Simulation summary

Y2B4C (space group Immm) by DFT-r2SCAN → unscreened intraband plasma energy 4.39 eV, minimum Drude plasma frequency over polarization directions 3.72 eV, lowest plasmon frequency 18.00 eV, plasmonic figure of merit −ε′/ε″ at 633 nm 0.11, absorptance averaged over the solar spectrum in the opaque limit 50 %, luminous transmittance of a 10 nm thick film 42 %
PdScSi (space group Pnma) by DFT-r2SCAN → unscreened intraband plasma energy 3.17 eV, minimum Drude plasma frequency over polarization directions 2.41 eV, lowest plasmon frequency 16.87 eV, absorptance averaged over the solar spectrum in the opaque limit 49 %, luminous transmittance of a 10 nm thick film 28 %, spectral width of the hyperbolic regime 0.00 eV
Fe$_{5}$RuTi$_{6}$ (space group Immm) by DFT-r2SCAN → unscreened intraband plasma energy 3.68 eV, minimum Drude plasma frequency over polarization directions 3.46 eV, lowest plasmon frequency 10.40 eV, absorptance averaged over the solar spectrum in the opaque limit 44 %, luminous transmittance of a 10 nm thick film 11 %, spectral width of the hyperbolic regime 0.00 eV
BiNiSe (space group P213) by DFT-r2SCAN → unscreened intraband plasma energy 2.74 eV, lowest plasmon frequency 5.77 eV, absorptance averaged over the solar spectrum in the opaque limit 45 %, luminous transmittance of a 10 nm thick film 20 %, average interband ε₂ between 800 and 2500 nm 31